Computed values

bixbyite In2O3 (Ia-3), B on In's site, C2-symmetric In site, charge +3, 1 unpaired electron, B relaxed off the site | HSE06 | distance from B to O (the nearest O among the neighbors of B and of its starting site) 1.43 Å | stretching force constant between B and O (the nearest O among the neighbors of B and of its starting site) 15.1 eV/Å² | distance from B to O (the 2nd nearest O among the neighbors of B and of its starting site) 1.49 Å | stretching force constant between B and O (the 2nd nearest O among the neighbors of B and of its starting site) 9.1 eV/Å² | distance from B to O (the 3rd nearest O among the neighbors of B and of its starting site) 1.51 Å | stretching force constant between B and O (the 3rd nearest O among the neighbors of B and of its starting site) 6.6 eV/Å²